formula	space group	theory	remark	formation energy [eV per atom]
HfZr3O8	Pm	DFT (LDA)	doubtful: it includes the strain energy of another functional's geometry	-3.94